Calculated properties

- polar orthorhombic HfO2 [Pca21, No. 29], C substituting for O (C_O), charge +3, spin 1/2, on the O site with 4 Hf at a mean 2.18 Å, about C1 symmetry, nucleus: O with 1 C at 1.39 Å and 3 Hf at 2.15 to 2.44 Å, 1.39 Å from the atom with the most spin: HSE06 (remark: the electron may be partly the host's own) atomic p spin population ρ_p (PAW sphere) 0.062 electrons